(110) ScPtPdIn surface in F-43m, no. 216, 4.6 Å thin film by HISS+SOC -> calculated band gap 0.00 eV
cubic BaSnO<sub>3</sub>, Se<sub>Sn</sub> defect, on 1 of 8 sublattice sites by PET-OMat-S (machine-learned potential) -> substitution energy E<sub>sub</sub> 3.60 eV
Mg<sub>2</sub>Cd<sub>2</sub>PdPtCu<sub>6</sub> in R3m, no. 160 by PET-OMat-S (machine-learned potential) -> Voigt–Reuss–Hill shear modulus 40.51 GPa, Hill-averaged Young's modulus 108.0 GPa, largest normal-mode wavenumber at the simulation cell's Brillouin-zone center 297.9 cm^-1, E<sub>mix</sub> (ref. Mg<sub>4</sub>PdPtCu<sub>6</sub> and Cd<sub>4</sub>PdPtCu<sub>6</sub>, both R-3m) -15.82 meV/atom, ν<sub>H</sub> 0.333, polycrystalline longitudinal elastic wave velocity v<sub>l</sub> 4.322 km s⁻¹
MoCo<sub>4</sub>Pt in F-43m, no. 216, Mo<sub>Pt</sub><sup>0</sup> defect, 24-atom supercell, referenced to the pure elements by GGA-PBEsol -> ΔE<sub>f</sub> 0.27 eV
(110) WRu<sub>5</sub>Al<sub>4</sub> surface in P4/mmm, no. 123, 8.4 Å thin film by r²SCAN -> average distance from each atom to its closest neighbor 2.547 Å, z<sub>max</sub> − z<sub>min</sub> of the slab's atomic positions 6.568 Å, minimum distance between any two atoms 2.477 Å
ScTiNi4AlGa in Imm2 by r²SCAN -> density of states within about 0.4 eV of the Fermi energy 0.668 states/eV per atom, E<sub>mix</sub> (ref. ScTiNi<sub>4</sub>Al<sub>2</sub> and ScTiNi<sub>4</sub>Ga<sub>2</sub>, both P-6m2) -0.908 meV/atom
ordered Hf<sub>0.5</sub>Ti<sub>0.5</sub>N in P6<sub>3</sub>/mmc, no. 194, Hf<sub>Ti</sub><sup>0</sup> defect, supercell size: 32 atoms by r²SCAN -> density of states within about 0.4 eV of the Fermi energy 0.117 states/eV per atom
Ga5As2Sb3 in Cm by HSE -> calculated largest E<sub>g</sub> near the Fermi energy 0.752 eV, calculated HOMO-LUMO energy gap ΔE<sub>HL</sub> 0.752 eV
B2NP in P-4m2, (100) surface, 13.0 Å film by BEEF-vdW -> IP 5.29 eV
Ba<sub>4</sub>IrRh<sub>3</sub>Sb<sub>4</sub>F<sub>4</sub> in I-42m, no. 121 by DFT-LDA -> density of states within about 0.4 eV of the Fermi energy 0.477 states/eV per atom
Hf<sub>4</sub>CuZn<sub>3</sub> in P4/mmm, no. 123 by r²SCAN -> lattice parameter a 3.254 Å, cell parameter along the c axis 13.16 Å
Ge3Si2C in I-4m2 by DFT-LDA -> bulk modulus K 107 GPa
VMnAl<sub>2</sub>, (110) thin film, t ≈ 12 Å, outermost Al atoms replaced with Ga by r²SCAN (remark: doubtful) -> calculated band gap 0.00 eV
SrMg<sub>2</sub>InGe in I4mm, no. 107, Ca<sub>Mg</sub> defect, on 1 of 10 sublattice sites by HSE -> density of states within about 0.4 eV of the Fermi energy 0.261 states/eV per atom
Rb2LaOsO6 in Fm-3m, Ba substituting for La, 1 in 4 by AM05 -> density of states within about 0.4 eV of the Fermi energy 0.384 states/eV per atom
SrLaFeSnO<sub>6</sub> in Pc, no. 7, Zn<sub>Fe</sub> defect, on 1 of 4 sublattice sites by r²SCAN (remark: not the ground state) -> total spin magnetic moment of the cell 14 μ_B, maximum site-projected spin moment 3.902 μ_B